DFT results

Cs₂SnBr₃I₃ (Fmm2), +1.2% biaxial strain in the (100) plane
functional: DFT (PBE)
calculated bandgap energy: 0.6 eV
experiment: unstrained Cs2SnBr3I3 (cubic, Fm-3m): band gap = 1.43 eV

ZrS₂, freestanding sheet
functional: WC
calculated bandgap energy: 1.1 eV

In₃Al₂GaP₃As₃ (Cm), -3% uniaxial strain along [001]
functional: HSE06@PBE
calculated bandgap energy: 1.8 eV

AsI₃ (R3̄), at 4 GPa
functional: B3PW91
calculated bandgap energy: 2.9 eV
experiment: AsI3 (R-3) at ambient pressure: band gap = 2.08 eV (293 K, indirect, optical absorption)